Task: estimate the HISS result for RbCaF3 (P4/mbm).
Answer: theoretical smallest direct gap 9.851 eV
Experiment gives RbCaF3 (Pm-3m) a band gap of 10.9 eV.

Q: What does hybrid DFT (HSE06) give for Sn substituting for Sb (5-fold site) in La2Pd4AgSb3 (C222) (1 in 9)?
A: The substitution energy is 0.52 eV.

Task: estimate the hybrid DFT (HSE06) result for a Ge-for-B substitution (GeB) in SrB₂PtO₆ (R3̄) (25% Ge).
Answer: theoretical widest gap near the Fermi level 1.846 eV, theoretical gap between filled and empty levels 1.671 eV, net spin moment of the cell 1 μB and largest spin moment on one atom 0.171 μB

Q: What does DFT (PBEsol) give for Sr₂RhNi₃Sb₄ (C222)?
A: The density of states within about 0.4 eV of the Fermi level is 0.621 states/eV per atom.

Task: estimate the optB88-vdW result for Sc6As2S (C2/m).
Answer: volume 20.3 Å³/atom

Task: estimate the rVV10 result for a Mg-for-Sn substitution (MgSn) (site 1 of 2) in tin disulfide (R3̄m) (1 in 12).
Answer: substitution energy 0.32 eV

Q: What does WC give for a neutral vacancy on the In sublattice (VIn) (4-fold site) in RhIn₂S₄ (Imma) (28-atom cell, from the pure elements) (remark: doubtful: it includes the strain energy of another functional's geometry)?
A: The defect formation energy is 0.94 eV.

Q: What does DFT (PBEsol) give for a film, in (110) orientation, of TaNbWMo (about 9 Å thick)?
A: The lattice constant a is 4.523 Å, the lattice constant b is 6.415 Å, the mean distance to the nearest neighbour is 2.711 Å and the height between the outermost atoms is 6.719 Å.

Q: What does DFT (r2SCAN) give for the Pt₃GeBi₅ (101̄0) surface (P31m) (5.7 Å film)?
A: The work function is 4.12 eV.

Q: What does LAK give for Ag7PdAl (Imm2) (remark: doubtful: it includes the strain energy of another functional's geometry)?
A: The energy of mixing from Pd8Al and Ag8Al in the I4/mmm structure is -22.91 meV/atom.

Task: estimate the DFT (PBEsol) result for the LiYS₂ (100) surface (I4₁/amd) (10.8 Å film).
Answer: electron affinity 3.47 eV

Task: estimate the DFT (r2SCAN) result for a (100) film of Ni2AgSn (about 9 Å thick ({0001} on the underlying hexagonal axes), with Bi for the outermost Sn).
Answer: density of states within about 0.2 eV of the Fermi level 0.612 states/eV per atom

Task: estimate the r²SCAN+SOC result for the (11-20) surface of Pt2CuZn (R-3m) (6.9 Å film).
Answer: work function 4.69 eV

Task: estimate the DFT (PBEsol) result for RbKAu2 (Amm2).
Answer: energy of formation -0.16 eV/atom

Task: estimate the rev-vdW-DF2 result for a neutral vacancy on the Zr sublattice (VZr) in ZrPd₂Si₂ (Cmc2₁) (30-atom cell, from the pure elements) (remark: doubtful: it includes the strain energy of another functional's geometry).
Answer: defect formation energy 3.30 eV

Q: What does DFT (r2SCAN) give for Nb₄NiInC₂ (P6̄m2)?
A: The lattice constant a is 3.140 Å and the lattice constant c is 13.64 Å.